Simulation summary

Crystal; Case; Functional; Remark; NQCC C_Q for ¹⁷O [MHz]
a-InGaZnO4 (cooling rate 270 K/ps); O atom (bonded to 2 Ga and 1 Zn at 1.84 to 1.99 Å), pristine, quenched model 2; LAK on r2SCAN geometries; "such values missed their lab check; a learned potential made the glass"; 4.99